When the etch step (*Si)SiH(OH)2 + HF(g) → *SiH + SiHF(OH)2(g) (HF breaking the last Si-Si back bond) on H-Si(111) surface with each top Si atom singly terminated (1.15 nm² slab model) is calculated with HSE06-D3(BJ)//r2SCAN+rVV10 (remark: its k-points omit Γ, so the gap may be too wide), the lowest unoccupied energy level of the slab relative to vacuum after the reaction step and removal of any gaseous product is -3.43 eV.